Computed values

We ran r²SCAN+rVV10 on 57Fe Mössbauer spectroscopy of C11H8Fe2O7S2 in P-1 and found that its average isomer shift relative to α-Fe is -0.20 mm/s.
When 57Fe Mössbauer spectroscopy of FeAs4 (iron arsenide) in C2/c is calculated with DFT (r2SCAN), the average isomer shift relative to α-Fe is 0.29 mm/s.
When 57Fe Mössbauer spectroscopy of ScTi4Fe5 intermetallic in P4/mmm is calculated with DFT (r2SCAN), the average isomer shift relative to α-Fe is -0.26 mm/s.
We ran r²SCAN+rVV10 on 57Fe Mössbauer spectroscopy of TlCdFe2I8 (thallium cadmium iron iodide) in P1 and found that its average isomer shift relative to α-Fe is 0.53 mm/s.
We ran r²SCAN+rVV10 on 57Fe Mössbauer spectroscopy of C13H9Fe2NO6S in P-1 and found that its average isomer shift relative to α-Fe is -0.19 mm/s.
When 57Fe Mössbauer spectroscopy of Ti2Fe2CoIrAl2 in P-4m2 is calculated with DFT (r2SCAN), the average isomer shift relative to α-Fe is 0.15 mm/s.
When the 57Fe Mössbauer spectrum of C12H11Fe2NO8S2 in P-1 is calculated with r²SCAN+rVV10, the average isomer shift relative to α-Fe is -0.20 mm/s.
When 57Fe Mössbauer spectroscopy of Fe3At8 in C2/m is calculated with r²SCAN+rVV10, the average isomer shift relative to α-Fe is 0.50 mm/s.